Calculated properties

AsCdSbZn (P2_12_12_1) | r2SCAN meta-GGA | ΔEf: -0.09 eV/atom
BeSnP2 (I-42d) | HSE06 hybrid DFT | smallest HSE06 direct gap between the first and second conduction bands near the band edge (up to 5 eV): 0.12 eV